At the r2SCAN level, interstitial O at the Σ3 (112)[1-10] symmetric tilt grain boundary in diamond-cubic Si (most stable site, charge 0, one solute atom per 1.45 nm²) shows a nearest Si neighbor distance of the O solute of 1.64 Å, a net atomic charge of the O solute (Bader) of -1.70 e and a Voronoi cell volume of the O solute of 22.4 Å3.